Calculated properties

r2SCAN on r2SCAN+rVV10 geometries run on bare MgO(100), N atom (bonded to C and W) of intact adsorbed W(NtBu)2(NMe2)2, coverage 0.57 per nm² (remark: less sure, as electrons probably drifted into a level that the hole pulls down) finished: Bader charge on core-ionised N, counting the hole's positive charge = -1.11 e, Bader electrons gained by the adsorbate upon core-hole creation (overestimates the charge transfer) = 0.19
LDA run on TiO2 (anatase, 16 f.u.) with Ti partially replaced by 3 V and 1 Li, lowest arrangement found, stress-free, space group P1, the ideal anatase cell's axes a ≤ b (remark: not checked against measurements; includes local shifts around the defects) finished: average polar shift of Ti in the a direction = 0.003 Å, b component of the average Ti polar displacement = 0.010 Å, mean Ti polar displacement ⟨uc⟩ = 0.009 Å
HSE06 ΔSCF on r2SCAN+rVV10 geometries run on hydroxylated monoclinic HfO2 (001) facet with 7.6 μ-OH groups per nm², C atom (in C7H11HfN; bonded to 3 H and N; one of 2 alike) of the adsorbed product of the step O-H* + O-Hf(C5H5)(NMe2)2* → (O)2Hf(C5H5)(NMe2)* + HNMe2 (earlier: HfCp(NMe2)3 binds at O-H and loses NMe2 as HNMe2), coverage 0.95 per nm² (remark: its lab check passed, but had no case like this; the product may have lower forms) finished: C 1s core ionization energy (relative to the vacuum level of the surface with no adsorbate, calibrated using one experimental peak) = 290.32 eV
PBEsol ΔSCF on r2SCAN+rVV10 geometries run on bare Pt(111) slab, surface Pt atom (bonded to H and 9 Pt; level with the adsorbate-free surface's top heavy atom; one of 5 alike) beside reacted AsH3 (split into As (on Pt) and 3 × H (on Pt)), coverage 0.94 per nm² (remark: its lab check passed, but had no case like this; other products may be lower) finished: Pt 4f7/2 binding energy (referenced to the Fermi level, calibrated to one measured line) = 70.88 eV, Pt 4f7/2 relative binding energy (substrate line set to zero) = -0.18 eV
PBEsol on r2SCAN+rVV10 geometries run on antipolar Pbca ZrO2 (001) slab in vacuum (6 cation layers), indexed on a 10.1 × 5.3 × 5.1 Å cell, bare, doped with 2 N for O and 1 O vacancy per 53 Å² cell, dopants in the middle layers (remark: not checked against measurements; the doped film is only metastable; includes a rearrangement of a face) finished: nitrogen incorporation energy with uptake of NH3 and release of H2O = 2.758 eV per N, size of the change in the vacuum-level discontinuity caused by doping = 0.69 eV
r2SCAN+rVV10 run on α-cristobalite SiO2(101) with 4.9 single silanols per nm², reaction O-H* + SnMe4 → O-SnMe3* + CH4 (first ligand exchange), 1.63 nm² cell (remark: charges from the smooth valence density) finished: atoms-in-molecules (Bader) charge on the reacting hydrogen in the activated complex = 0.38 e, atoms-in-molecules (Bader) charge on the reacting tin in the activated complex = 1.65 e, atoms-in-molecules (Bader) charge on the reacting carbon in the activated complex = -0.42 e
HSE06-D3(BJ)//r2SCAN+rVV10 run on bare hexagonal La2O3(0001), etch step SOCl2(g) → Cl (on 2 La) + SOCl (on 1 La and 1 O), with the surface's La-O formed (SOCl2 breaking its S-Cl bond), 1.20 nm² cell (remark: the saddle covers only a later part of the step) finished: calculated Eg of the thin slab at the TS, surface states included = 2.35 eV
DD-r2SCAN + one-dimensional multiphonon theory with HSE06 coupling run on diamond (carbon), interstitial N, net spin 0 μB at charge +1 and 1 μB at charge 0 (remark: such values missed their lab check badly, and real capture can be far faster) finished: direct NMP hole capture cross section, 300 K, charge state 0 = 5.9e-19 cm²
rev-vdW-DF2 run on adsorbed CHC on Sc–Si-terminated ScSi(010) (lattice constants ordered c < a < b) finished: net atoms-in-molecules (AIM) charge of the adsorbate = -1.96 e, adsorption-induced work function change at a coverage of one adsorbate per 1.16 nm² = 0.30 eV, highest harmonic wavenumber of the adsorbate = 2909 cm^-1
rev-vdW-DF2//r2SCAN+rVV10 run on GaF3(01-12) at its fivefold site, ligand transfer F* + GeCl4 → Cl* + GeFCl3, which hands Cl to a top Ga atom (originally bonded to 5 F), 2.01 nm² cell (remark: not checked against measurements) finished: pre-reaction adsorption energy, negative for a bound state = -0.59 eV, ΔE from separated reactants to adsorbed products, prior to desorption = -0.48 eV
GGA-PBEsol run on substitutional Cu on the Ni site at the coincidence-site-lattice interface between Si-terminated NiSi2(111) and N-terminated TiN(111), one solute atom per 0.88 nm², matched at 7:12 surface cells, rotated by 10.9°, TiN strained by -2.8% and -2.8% (remark: the same calculation in r2SCAN missed its lab check; an idealized interface, with no sites tried inside the TiN; the conductor would break within itself first; the fracture surfaces are metastable) finished: free-surface minus interface segregation energy per solute atom (Rice-Wang, negative = embrittling), with the solute on the NiSi2 fracture surface = -0.46 eV
optB88-vdW//rev-vdW-DF2 run on MoCl5(g) + (9/2) SiH4(g) = MoSi2(s) + (5/2) SiCl2(g) + 9 H2(g) (remark: this method missed its lab check, putting depositions too far uphill) finished: ΔE_rxn (electronic) = -0.98 eV, free energy of reaction, ΔGr, at 200 °C and a partial pressure of 1 bar for each gas = -4.67 eV, free energy of reaction, ΔGr, at 300 °C and a partial pressure of 1 bar for each gas = -5.36 eV, free energy of reaction, ΔGr, at 400 °C and a partial pressure of 1 bar for each gas = -6.06 eV
PBEsol on r2SCAN geometries run on titanium silicocarbide (Ti3SiC2) in P6_3/mmc, #194, Ir diffusion by exchange with a vacancy, on Si's site, paired with a vacancy of Si (remark: the same calculation in r2SCAN missed its lab check) finished: Ea for diffusion at constant cv = 0.66 eV
optB88-vdW//rev-vdW-DF2 run on step in which adsorbed CH3C(O)2CHC(CH2)O and adsorbed O react to give adsorbed CH3C(O)2CC(CH2)O and adsorbed OH on Mo(111) (remark: the same calculation in rev-vdW-DF2 missed its lab check) finished: activation barrier from reactants adsorbed at infinite separation = 1.74 eV
HISS run on Cl on O's site in amorphous In-Ga-Zn oxide (In:Ga:Zn = 4:1:1), at an O site originally bonded to Ga at 2.00 Å, Zn at 2.07 Å, In at 2.27 Å, In at 2.30 Å (remark: a learned potential made the glass; not checked against measurements; one site in one model) finished: O vacancy filling energy relative to ½Cl2 (q = +2 empty, q = +1 filled, EF at the CBM, negative if exothermic) = -1.93 eV
optB88-vdW//rev-vdW-DF2 run on SiH3 on Rh(111) with 2.5 Me-amd nm⁻² preadsorbed, 1.57 nm² cell, Me-amd: N,N'-dimethylacetamidinate (remark: the same calculation in rev-vdW-DF2 missed its lab check on clean surfaces; a bond is so stretched that an adsorbate may be little more than its pieces) finished: formation energy ΔEf with respect to gaseous SiH4 and H2 = -2.13 eV
PBE0-D3(BJ) on r2SCAN+rVV10 geometries run on Si4O5N2 (amorphous), reaction Si-N + H2 → Si-H + H-N of one molecule with one Si-N bond, mean over 3 typical bonds (remark: the same calculation in r2SCAN+rVV10 missed its lab check on reaction energies; a learned potential made the glass; at some sites the attacked bond doesn't fully break) finished: ΔrE relative to the infinitely separated molecule and glass, negative if exoergic = 1.31 eV
r2SCAN-D4/SMD//B3LYP-D4 run on reaction of TiF3–OTi(OH)3 (model compound for TiO2) with HF and the H3O⁺ ion that cleaves the Ti–O linkage in water, 3 further explicit waters, etchant at 1 mol/L, its parts already together, a path on which the metal first binds the new group (remark: this method missed its lab check; the change with temperature is unreliable; the metal has fewer neighbors than in many solids, so may react far more easily than its film; the metal may hold too few waters; ωB97M-V's barriers on metals are below measured ones; forms with a further bridge, which can be much lower, were left out) finished: per-bond log10 TST rate (rate in s⁻¹) for 1 M preassociated etchant at T = 80 °C = 4.3
r²SCAN run on H interstitial near the Al2O3–Ge(001) interface, 5.8 Å into the amorphous Al2O3 from interface 2, the lower (001) face of Ge against Al2O3, bonded to 1 O at charge +1, bonded to 2 Al at charge -1, Fermi level at the VBM of Ge, against H2 molecules (remark: one site in one model; includes a wider rearrangement of the stack; not checked against measurements) finished: formation energy for a defect charge of +1 = -0.89 eV
rev-vdW-DF2//r2SCAN+rVV10 run on fluorinated anatase TiO2(101) at 10.3 F/nm², reaction Ti(Me2amd)2* + F* + H(Me2amd)(g) → Ti(Me2amd)3* + HF(g) (Me2amd = N,N'-dimethylacetamidinate) at a top Ti atom (originally bonded to 4 O and 2 F), 1.16 nm² cell (remark: not checked against measurements; a state may be metastable; crowded by its periodic images) finished: reaction energy of the ligand's uptake = 1.25 eV
transition-state theory on rev-vdW-DF2 with r2SCAN+rVV10's prefactor run on single B adatom on clean ZrN(100) (remark: the same calculation in r2SCAN+rVV10 missed its lab check on barriers; the program warned about an electronic state) finished: single-path hopping rate in the most favourable direction at 25 °C = 4.9e-24 s⁻¹, single-path hopping rate in the most favourable direction at 100 °C = 9.7e-17 s⁻¹, single-path hopping rate in the most favourable direction at 250 °C = 2e-08 s⁻¹, single-path hopping rate in the most favourable direction at 400 °C = 0.00085 s⁻¹
HSE06 on r2SCAN geometries run on amorphous indium zinc oxide with an atomic In:Zn ratio of 1:2, O atom (bonded to 1 In and 3 Zn; 2.74 Å from the defect) at interstitial H (charge -1; as H on metal; nearest metals Zn at 1.6 Å, Zn at 1.9 Å, In at 2.2 Å, Zn at 3.0 Å and In at 3.4 Å) (remark: such values missed their lab check; a learned potential made the glass; usually not the lowest form at this charge) finished: ¹⁷O C_Q = 3.36 MHz
r2SCAN on HSE06 geometries run on ordered Hf0.5Zr0.5O2 in Pc, #7, Rh-for-Hf substitution, polar orthorhombic phase, Hf and Zr in alternate (001) planes, charge -2, spin 1/2, about C1 symmetry, nucleus: Zr with 7 O at 1.96 to 2.29 Å, 3.49 Å from the atom with the most spin finished: net unpaired spin inside the atomic Voronoi polyhedron = 0.005 electrons
DD-r2SCAN run on CaF2 in Fm-3m, O on F's site, net spin 1 μB at charge +2 and 0 μB at charge +1 (remark: such barriers missed their lab check, and real ones can be far lower) finished: Eb,p (classical, CC diagram, q = +1 before capture) = 0.09 eV, Marcus-theory energy barrier to hole capture, initial charge +1 = 0.06 eV
PBEsol on HSE06 geometries run on cubic yttrium(III) oxide, N–Ca complex (N_O–Ca_Y), charge +1, spin 1/2, on the Y site with 6 O at a mean 2.28 Å, about C1 symmetry, nucleus: Y with 6 O at 2.18 to 2.52 Å, 3.36 Å from the atom with the most spin finished: net unpaired spin inside the atomic Voronoi polyhedron = 0.007 electrons
HSE06 on r2SCAN geometries run on amorphous indium gallium zinc oxide with an atomic ratio of In:Ga:Zn = 10:1:1, O atom (bonded to 2 In and 1 Zn; 3.26 Å from the defect) at an O vacancy (charge 0; the missing O was bonded to 3 In and 1 Zn; nearest metals In at 2.1 Å, In at 2.1 Å, Zn at 2.6 Å, In at 2.9 Å and Zn at 3.7 Å) (remark: such values missed their lab check; a learned potential made the glass) finished: ¹⁷O C_Q = -5.60 MHz
G0W0@ωB97X-D3(BJ)//ωB97X-D3(BJ) run on gaseous TaCl(OMe), name: chloro(methoxo)tantalum (remark: not checked against measurements; a ground state's spin is unsure; spin-contaminated) finished: IE of occupied level 1, numbered from the top with degenerate levels merged = 7.1 eV, IE of occupied level 2, numbered from the top with degenerate levels merged = 7.8 eV, IE of occupied level 3, numbered from the top with degenerate levels merged = 7.9 eV, IE of occupied level 4, numbered from the top with degenerate levels merged = 11.7 eV, IE of occupied level 5, numbered from the top with degenerate levels merged = 12.3 eV, IE of occupied level 6, numbered from the top with degenerate levels merged = 12.7 eV
transition-state theory on r2SCAN+rVV10 run on amorphous HfF4, ligand transfer F* + SiBr4 → Br* + SiFBr3, which hands Br to a top Hf atom (originally bonded to 6 F), 1.39 nm² cell (remark: this method missed its lab check on barriers; one site of one small amorphous model) finished: common logarithm of the reaction frequency per free site in s⁻¹ at 150 °C, gas supplied at 1 Torr = -2.8, common logarithm of the reaction frequency per free site in s⁻¹ at 250 °C, gas supplied at 1 Torr = -2.3, common logarithm of the reaction frequency per free site in s⁻¹ at 350 °C, gas supplied at 1 Torr = -2.0, log10 k (k in s⁻¹) at 150 °C, starting from the adsorbed state = 2.5, log10 k (k in s⁻¹) at 250 °C, starting from the adsorbed state = 4.3, log10 k (k in s⁻¹) at 350 °C, starting from the adsorbed state = 5.5
r2SCAN on HSE06 geometries run on c-silicon, interstitial Be, charge +1, spin 1/2, about D3d symmetry, nucleus: Si with 4 Si at 2.35 to 2.36 Å, 3.56 Å from the atom with the most spin, mean of 6 alike (remark: the isotropic part lacks core polarization) finished: isotropic part of the ²⁹Si hyperfine tensor = -28.5 MHz, A_dip(²⁹Si) (A∥ = A_iso + 2A_dip) = -1.73 MHz
r2SCAN+rVV10 run on Al3O3N (amorphous), one Kr atom, at one cell's lowest site, centred 2.48 Å from the nearest atom of the undisturbed glass, closest contact Kr to O 2.75 Å (remark: not checked against measurements; a learned potential made the glass) finished: E(host + dissolved gas) − E(host) − E(free gas) = 1.59 eV, zero-point vibrational energy (ZPVE) correction to the solution energy = 0.03 eV
r²SCAN run on Si0.5Ge0.5(100)-(2×1), with one H on each dimer atom, then modified (added HF: 1.6 per nm²), recoil ejection of H from the surface, kick along the outward normal to the H atom, which has 1 H-Ge bond to the surface and is outermost, 1.22 nm² cell at 0 K (remark: not checked against measurements) finished: neutral H removal energy at frozen geometry = 3.17 eV
HSE run on zinc-blende GaP in F-43m, vacancy of P, net spin 1 μB at charge 0 and 0 μB at charge -1 (remark: one charge is never the lowest (negative U); such barriers missed their lab check, and real ones can be far lower) finished: electron capture barrier from Marcus theory (initial charge state 0) = 0.26 eV, Marcus-theory energy barrier to hole capture, initial charge -1 = 0.11 eV